First-principles data

tetragonal intermetallic Cu$_2$IrHg [P4/mmm, tetragonal]; PBEsol; lowest q = 0 optical phonon frequency ν$_{opt}$ (minus sign if imaginary) 95.43 1/cm
tetragonal intermetallic PdNi$_2$Al [P4/mmm, tetragonal], at a pressure of 5 GPa; EAM (force field); lowest q = 0 optical phonon frequency ν$_{opt}$ (minus sign if imaginary) 140.6 1/cm
Al8PAs6Sb [R3m]; r2SCAN; lowest q = 0 optical phonon frequency ν$_{opt}$ (minus sign if imaginary) 36.73 1/cm; mean phonon thermal conductivity κ$_{ph}$ at a temperature of 300 K 42.08 W/m-K; lattice thermal conductivity perpendicular to the c axis at 300 K 50.78 W/m-K; c-axis phonon thermal conductivity κ$_{ph}$ at T = 300 K 24.68 W/m-K; average lattice thermal conductivity of the isotopically pure crystal at 300 K 42.33 W/m-K
rhombohedral ordered In$_{0.2}$Al$_{0.8}$P [R3m, rhombohedral]; PET-OMat-S (machine-learned potential); lowest q = 0 optical phonon frequency ν$_{opt}$ (minus sign if imaginary) 52.25 1/cm; mean phonon thermal conductivity κ$_{ph}$ at a temperature of 300 K 31.90 W/m-K; lattice thermal conductivity perpendicular to the c axis at 300 K 41.31 W/m-K; c-axis phonon thermal conductivity κ$_{ph}$ at T = 300 K 13.07 W/m-K; average lattice thermal conductivity of the isotopically pure crystal at 300 K 31.95 W/m-K
monoclinic GaSbSeTe$_2$ [C2/m, monoclinic], lattice fixed to that of ScSbSeTe$_2$; rVV10; lowest q = 0 optical phonon frequency ν$_{opt}$ (minus sign if imaginary) 18.71 1/cm
trigonal magnesium mercury zinc sulfide MgHg$_2$Zn$_3$S$_6$ [P3m1, trigonal], at a pressure of 1 GPa; PET-MAD-S 1.6 (machine-learned potential); lowest q = 0 optical phonon frequency ν$_{opt}$ (minus sign if imaginary) 20.04 1/cm
TiIrRhPt [Pmmm], -3% uniaxial strain along [100]; PBEsol; lowest q = 0 optical phonon frequency ν$_{opt}$ (minus sign if imaginary) 122.2 1/cm
trigonal francium rubidium silver telluride FrRbAg$_2$Te$_2$ [P$\bar{3}$m1, trigonal], [11$\bar{2}$0]–[1$\bar{1}$00] shear strain: +1.12%; r2SCAN; lowest q = 0 optical phonon frequency ν$_{opt}$ (minus sign if imaginary) 34.96 1/cm
MnFeInGa [Pmmm], -2% biaxial strain in the (010) plane; SevenNet-l3i5 (machine-learned potential) (remark: doubtful: it relaxed to a cell whose proportions differ from the given one's by over 8%); lowest q = 0 optical phonon frequency ν$_{opt}$ (minus sign if imaginary) 76.62 1/cm
Mn3Si [Fm-3m]; MACE-MPA-0 (machine-learned potential); lowest q = 0 optical phonon frequency ν$_{opt}$ (minus sign if imaginary) 116.2 1/cm
PbGe9 [Cm]; MACE-MPA-0 (machine-learned potential); lowest q = 0 optical phonon frequency ν$_{opt}$ (minus sign if imaginary) 49.07 1/cm
trigonal zirconium carbide Zr$_3$C$_2$ [P$\bar{3}$m1, trigonal]; rev-vdW-DF2; lowest q = 0 optical phonon frequency ν$_{opt}$ (minus sign if imaginary) 122.7 1/cm
orthorhombic ruthenium boride RuB$_2$ [Pmmn, orthorhombic], [001]–[100] shear strain: +0.75%; HISS; lowest q = 0 optical phonon frequency ν$_{opt}$ (minus sign if imaginary) 166.9 1/cm
tetragonal intermetallic MoFe$_4$ [I4/m, tetragonal]; MACE-MPA-0 (machine-learned potential); lowest q = 0 optical phonon frequency ν$_{opt}$ (minus sign if imaginary) 150.9 1/cm
orthorhombic tin germanide SnGe$_2$ [Pnnm, orthorhombic]; r2SCAN; lowest q = 0 optical phonon frequency ν$_{opt}$ (minus sign if imaginary) 20.66 1/cm
chalcopyrite CuGaS$_2$, -0.75% (001) biaxial strain; HSE06; lowest q = 0 optical phonon frequency ν$_{opt}$ (minus sign if imaginary) 81.04 1/cm